Calculated properties

the gas-phase dissociative ionization e⁻ + Rh(C4H6) → Rh⁺ + 1,3-C4H6 + 2 e⁻ (ligand: butadiene) was studied in r2SCAN-D4//ωB97X-D3(BJ) (remark: not checked against measurements; an atom's spin-orbit lowering may be too small), where its thermochemical threshold energy at 0 K equals 9.94 eV. Within r2SCAN-D4//ωB97X-D3(BJ), IrCl₂⁻ formation through loss of neutral NH₂ in DEA to gaseous IrCl₂(NH₂) (remark: not checked against measurements) is found to have a thermochemical threshold energy at 0 K of -0.20 eV. Within ωB97M-V//ωB97X-D3(BJ), ion-pair production in the gas phase (e + SnCl₃(NH₂) → SnCl₂(NH₂)⁺ + Cl⁻ + e) (remark: not checked against measurements) is found to have a thermochemical threshold energy at 0 K of 8.02 eV. Within ωB97M-V//ωB97X-D3(BJ), dissociative electron attachment to gas-phase ZrCl₂(OH)₂ yielding Cl⁻ and ZrCl(OH)₂ (remark: not checked against measurements) is found to have a thermochemical threshold energy at 0 K of 1.46 eV. Within PBE0-D3(BJ)//ωB97X-D3(BJ), the gas-phase ion-pair formation e⁻ + Pd(allyl)H → Pd(allyl)⁺ + H⁻ + e⁻ (remark: not checked against measurements) is found to have a thermochemical threshold energy at 0 K of 8.43 eV. the gas-phase DEA pathway from Pb(OH)₃ to the fragment anion OH⁻ and its neutral counterpart Pb(OH)₂ was studied in B2GP-PLYP-D3(BJ)//ωB97X-D3(BJ) (remark: not checked against measurements), where its thermochemical threshold energy at 0 K equals -0.93 eV. gas-phase negative ion formation via e⁻ + AsFBr₂ → AsFBr⁻ + Br was studied in ωB97M-V//ωB97X-D3(BJ) (remark: not checked against measurements; a ground state's spin is unsure), where its thermochemical threshold energy at 0 K equals 1.03 eV. the gas-phase dissociative electron attachment e⁻ + InBr2 → InBr⁻ + Br was studied in CCSD(T)//ωB97X-D3(BJ) (remark: not checked against measurements), where its thermochemical threshold energy at 0 K equals 0.81 eV. Within ωB97M-V//ωB97X-D3(BJ), the gas-phase dissociative electron attachment e⁻ + AsH2(OSiMe3) → AsH(OSiMe3) + H⁻ (remark: not checked against measurements) is found to have a thermochemical threshold energy at 0 K of 2.14 eV. the gas-phase ion-pair formation e⁻ + NiCpF → NiF⁻ + Cp⁺ + e⁻ was studied in ωB97M-V//ωB97X-D3(BJ) (remark: not checked against measurements; a ground state's spin is unsure; an electronic state is unsure), where its thermochemical threshold energy at 0 K equals 10.45 eV. ion-pair production in the gas phase (e + GeF₂ → GeF⁺ + F⁻ + e) was studied in PBE0-D3(BJ)//ωB97X-D3(BJ) (remark: not checked against measurements), where its thermochemical threshold energy at 0 K equals 9.85 eV. Within CCSD(T)//ωB97X-D3(BJ), the gas-phase dissociative ionization e⁻ + AlCl2(SMe) → AlCl2⁺ + SMe + 2 e⁻ (remark: not checked against measurements) is found to have a thermochemical threshold energy at 0 K of 11.64 eV. the gas-phase dissociative electron attachment e⁻ + SiCl(OMe)2 → SiCl(OMe)⁻ + OCH3 was studied in ωB97M-V//ωB97X-D3(BJ) (remark: not checked against measurements), where its thermochemical threshold energy at 0 K equals 2.33 eV. Within B2GP-PLYP-D3(BJ)//ωB97X-D3(BJ), the gas-phase dissociative ionization e⁻ + HfF4(AsH3) → HfF3(AsH3)⁺ + F + 2 e⁻ (remark: not checked against measurements) is found to have a thermochemical threshold energy at 0 K of 13.05 eV. Within ωB97M-V//ωB97X-D3(BJ), the gas-phase dissociative electron attachment e⁻ + ZrCl3(StBu) → ZrCl3⁻ + StBu (remark: not checked against measurements; a ground state's spin is unsure) is found to have a thermochemical threshold energy at 0 K of 2.17 eV. Within B2GP-PLYP-D3(BJ)//ωB97X-D3(BJ), the gas-phase DEA pathway from RuH₂(PF₃)₃ to the fragment anion PF₃⁻ and its neutral counterpart RuH₂(PF₃)₂ (remark: not checked against measurements) is found to have a thermochemical threshold energy at 0 K of 2.34 eV. the gas-phase dissociative electron attachment e⁻ + GaCl2(NEt2) → GaCl2 + NEt2⁻ was studied in PBE0-D3(BJ)//ωB97X-D3(BJ) (remark: not checked against measurements), where its thermochemical threshold energy at 0 K equals 2.40 eV. Within B2GP-PLYP-D3(BJ)//ωB97X-D3(BJ), gas-phase negative ion formation via e⁻ + BOI → BI⁻ + O (remark: not checked against measurements) is found to have a thermochemical threshold energy at 0 K of 8.00 eV. Within ωB97M-V//ωB97X-D3(BJ), SiO⁻ formation through loss of neutral OH in DEA to gaseous SiO(OH) (remark: not checked against measurements) is found to have a thermochemical threshold energy at 0 K of 2.48 eV. IrH₂⁺ formation from gas-phase IrH₂Cl (e⁻ + IrH₂Cl → IrH₂⁺ + Cl + 2e⁻) was studied in CCSD(T)//ωB97X-D3(BJ) (remark: not checked against measurements), where its thermochemical threshold energy at 0 K equals 12.16 eV. the gas-phase dissociative electron attachment e⁻ + CH2SiMe3 → SiMe3⁻ + CH2 (parent molecule: trimethylsilylmethyl radical) was studied in B2GP-PLYP-D3(BJ)//ωB97X-D3(BJ) (remark: not checked against measurements), where its thermochemical threshold energy at 0 K equals 3.53 eV. Within r2SCAN-D4//ωB97X-D3(BJ), the gas-phase ion-pair formation e⁻ + WF5(NHtBu) → WF5⁻ + NHtBu⁺ (rearranged) + e⁻ (remark: not checked against measurements) is found to have a thermochemical threshold energy at 0 K of 6.33 eV. Within PBE0-D3(BJ)//ωB97X-D3(BJ), e + BH₃(PH₃) → PH₃ + BH₃+ + 2e (dissociative ionization, gas phase) (remark: not checked against measurements) is found to have a thermochemical threshold energy at 0 K of 12.90 eV. the gas-phase dissociative electron attachment e⁻ + MoCp(allyl) → Mo(allyl) + Cp⁻ was studied in B2GP-PLYP-D3(BJ)//ωB97X-D3(BJ) (remark: not checked against measurements; a ground state's spin is unsure), where its thermochemical threshold energy at 0 K equals 2.55 eV. dissociative electron ionisation of isolated CH₂FCF₂ (products: CF₂, CH₂F⁺, 2 e⁻) (parent molecule: 1,1,2-trifluoroethyl radical) was studied in B2GP-PLYP-D3(BJ)//ωB97X-D3(BJ) (remark: not checked against measurements), where its thermochemical threshold energy at 0 K equals 11.46 eV. Within r2SCAN-D4//ωB97X-D3(BJ), the gas-phase dissociative ionization e⁻ + AlCl2(NMe2) → AlCl(NMe2)⁺ + Cl + 2 e⁻ (remark: not checked against measurements) is found to have a thermochemical threshold energy at 0 K of 12.25 eV. Within CCSD(T)//ωB97X-D3(BJ), the electron-induced breakup of a free Hf(NH₂) molecule into atomic hafnium, the NH₂⁺ cation and 2 outgoing electrons (remark: not checked against measurements; an atom's spin-orbit lowering may be too small) is found to have a thermochemical threshold energy at 0 K of 15.58 eV. ion-pair production in the gas phase (e + Mo(O)H → MoO⁺ + H⁻ + e) was studied in r2SCAN-D4//ωB97X-D3(BJ) (remark: not checked against measurements; a ground state's spin is unsure), where its thermochemical threshold energy at 0 K equals 9.88 eV. Within B2GP-PLYP-D3(BJ)//ωB97X-D3(BJ), the gas-phase ion-pair formation e⁻ + RuCpCl → RuCp⁺ + Cl⁻ + e⁻ (remark: not checked against measurements) is found to have a thermochemical threshold energy at 0 K of 7.10 eV. the gas-phase dissociative ionization e⁻ + BH2(OEt) → BH(OEt) + H⁺ + 2 e⁻ was studied in PBE0-D3(BJ)//ωB97X-D3(BJ) (remark: not checked against measurements), where its thermochemical threshold energy at 0 K equals 17.88 eV. Within r2SCAN-D4//ωB97X-D3(BJ), the process GeHFCl₂(g) + e⁻ → GeHFCl(g) + Cl⁺(g) + 2e⁻ (remark: not checked against measurements) is found to have a thermochemical threshold energy at 0 K of 17.00 eV. the gas-phase dissociative electron attachment e⁻ + SnCl3(OSiH3) → SnCl3 + SiH3O⁻ was studied in ωB97M-V//ωB97X-D3(BJ) (remark: not checked against measurements), where its thermochemical threshold energy at 0 K equals 0.60 eV.